Simulation summary

## HfO2:(Al,F) in the polar Pca2₁ phase, 3.12% cation-site Al and 1.56% anion-site F, relaxed lattice parameters and positions (zero stress), one Hf31AlO63F SQS, no configurational averaging
r2SCAN+rVV10 results
V per cation: 33.03 Å3
average anion off-centering along the polar direction, relative to the fluorite sites: 0.271 Å

## C2H6 at the H-terminated 4H-SiC(0001) surface, one H atom per topmost Si, associative (non-dissociative) adsorption at 1.02 nm⁻²
RPBE-D3//r2SCAN+rVV10 results
remark: not checked against measurements
energy of adsorption, negative when adsorption is favorable: -0.17 eV

## bare W(110) surface, reaction SiH(NMe2)3 → SiH(NMe2)2* + NMe2* (SiH(NMe2)3 = tris(dimethylamino)silane) at a full inhibitor layer of butanethiol (bound by BuSH → C4H9* + S* + ½ H2; 2.7 per nm²), supercell area of 1.48 nm²
rev-vdW-DF2//r2SCAN+rVV10 results
remark: not checked against measurements; an unconfirmed saddle; the inhibitors move aside, over an unknown barrier
apparent activation energy relative to the separated reactants: 1.61 eV
transition-state energy relative to the adsorbed state: 2.41 eV
ΔE_TS = E_TS(with inhibitor) − E_TS(without inhibitor), best site on each surface: 3.34 eV

## GaN (wurtzite), In content 8.33% of cation sites, (0001) film, -1% epitaxial strain, one Ga44In4N48 SQS supercell
DFT (LDA) results
remark: not checked against measurements
longitudinal wave velocity along the c axis at constant electric displacement: 8.00 km/s

## Ti3AlC(001)/m-HfO2(001)/Ti3AlC(001) stack, Al atom (bonded to 8 Ti at 2.66 to 2.78 Å and 1 La at 3.31 Å; bonded to the added La; 0.4 Å into the electrode from the electrode's outer plane) at La on Hf's site (2.8 Å into the monoclinic HfO2(001) from the electrode's outer plane) in a stack
r2SCAN ΔSCF results
remark: atoms' shifts narrowly missed their lab check; one small model of the interface; the stack's own moments are left out; the frozen core made Al's shifts 12% off in test molecules
ΔE_B(Al 2p) relative to the same atom in the defect-free system: -0.15 eV

## cubic Li2RhAl [F-43m, cubic], r2SCAN-relaxed structure
LAK + Boltzmann transport with a constant mean free path results
remark: not checked against measurements
relative resistivity change in a transverse magnetic field (orbital effect, averaged over three axes, B times mean free path of 100 T nm): 0.69 %
relative resistivity change in a transverse magnetic field (orbital effect, averaged over three axes, B times mean free path of 1000 T nm): 23 %
three-axis-averaged longitudinal orbital magnetoresistance at Bλ = 100 T·nm: 0.22 %
three-axis-averaged longitudinal orbital magnetoresistance at Bλ = 1000 T·nm: 5.2 %

## MgO(100) (initially clean) + 5.7 HCl(ads) per nm², removal of one surface atom as MgCl2(g), cell area 1.41 nm²
r2SCAN+rVV10 results
remark: not checked against measurements; a rebuilt layer, which a real surface needn't reach; an upper bound
energy required for removal at the least strongly held site found, any ligands being taken from the surface: 3.15 eV

## cubic BAs [F-43m, cubic], Ga-for-B substitution
DFT-r2SCAN results
gallium Bader net charge at a total defect charge of 0: 0.67 e